DFT results

Compound  Space group  System  Method  Remark  Result
Re2C  P63/mmc, no. 194  (10-10) facet, 5.0 Å thick film  DFT (PBEsol)  doubtful: it includes the strain energy of another functional's geometry  surface energy γ 3.7 J/m^2
Ga5P2NAs2  Pm, no. 6  -  DFT (PBE)  -  ΔE_mix vs. R3m Ga5P3As2 and R3m Ga5N3As2 45.21 meV per atom
TiVCo2Si2  Pmn21, no. 31  -  MACE-MPA-0 (machine-learned potential)  -  bulk modulus 192 GPa
ordered Ge0.5Si0.5O2  Cmmm, no. 65  (010) facet, 12.4 Å thick film  DFT (PBEsol)  -  EA 5.8 eV
InGaAlAs3  Imm2, no. 44  (100) facet, 8.2 Å thick film  PBEsol+D3  -  EA 4.1 eV
ordered Cd0.5Hg0.5Te  P3m1, no. 156  (11-20) facet, 4.6 Å thick film  DFT-LDA  -  ionization potential (IP) 5.6 eV
Rb3Cr2Cl9  P63/mmc  Re substituting for Cr, 1 in 4  r2SCAN+rVV10  -  net spin magnetisation per cell 11 μ_B; maximum local spin moment 2.638 μ_B
MoCoSi  F-43m  (110) surface, 7.8 Å film  RPBE  -  ionization potential (IP) 4.4 eV
Hf3Zr2N5  Immm  C substituting for N (site 3 of 3), 20% C  DFT (PBEsol)  -  a-axis lattice constant 3.213 Å; unit-cell parameter b 4.538 Å; c-axis lattice parameter 16.06 Å; mean distance between the dopant and its 6 nearest neighbours 2.268 Å; change in cell volume per atom 1.648 %
B-Ta2O5  -  (001) facet, 13.4 Å thick film  DFT (PBEsol)  -  ionization potential (IP) 8.4 eV
IrCuAl4  R-3m, no. 166  (11-20) facet, 6.2 Å thick film  DFT (PBE)  -  surface energy γ 1.4 J/m^2
VNbO4  Imm2, no. 44  (100) facet, 3.9 Å thick film  DFT (PBEsol)  doubtful  electronic DOS in a window of about ±0.2 eV centered on the Fermi energy 0.204 states/eV per atom; spin polarization ratio near the Fermi energy 98.37 %
ordered Zn0.5Hg0.5Se0.5Te0.5  R3m, no. 160  (11-20) facet, 8.6 Å thick film  optB86b-vdW  -  ionization potential (IP) 5.4 eV
W4Sn3MoS16  P-6m2  -  DFT (PBE)  doubtful: it includes the strain energy of another functional's geometry  formation energy per atom -0.4 eV per atom
ordered Sn0.5Ge0.25Si0.25O2  I-4, no. 82  neutral V(Sn) (8-fold site), vs. pure elements, 24 atoms/cell  DFT (PBEsol)  -  defect formation energy 11.2 eV
Zn3SSe2  Cmc21, no. 36  (100) facet, 17.6 Å thick film  DFT-LDA  -  EA 4.3 eV
InTe  -  thin film exposing the (110) face, with a thickness of about 13 Å  revPBE  -  computed E_g 0.0 eV
B2NP  R3m, no. 160  (11-20) facet, 8.7 Å thick film  HSE06@PBE  -  computed E_g^dir 1.869 eV
ordered In0.5Al0.5Bi  Amm2, no. 38  -  PBE+D3(BJ)  -  electronic DOS in a window of about ±0.2 eV centered on the Fermi energy 0.358 states/eV per atom; avg. Fermi velocity v_F 9.703 10⁵ m/s
YSc4AlN6  Pm, no. 6  -  PET-MAD-S 1.6+D3(BJ) (machine-learned potential)  -  shear sound speed (polycrystalline) 5.527 km/s; Debye temperature from elastic constants 807.9 K
ordered TaAs1.5P0.5  Cm, no. 8  (010) facet, 8.3 Å thick film  DFT (PBEsol)  -  average nearest-neighbor distance ⟨d_NN⟩ 2.521 Å; separation of the film's two opposite outermost atomic planes 6.927 Å; smallest interatomic separation 2.410 Å
ordered Mg2AsBr0.75Cl0.25  R-3m, no. 166  -  SevenNet-0 (machine-learned potential)  doubtful: the cell and its end members may not have kept one structure  ΔE_mix vs. R-3m Mg2AsBr and R-3m Mg2AsCl 1.122 meV per atom
PaSb2  P4/nmm  (100) surface, 8.6 Å film  r2SCAN meta-GGA  -  ionization potential (IP) 4.5 eV
Sc2InN3  P-3m1, no. 164  (10-10) facet, 8.5 Å thick film  DFT (PBE)  -  EA 3.5 eV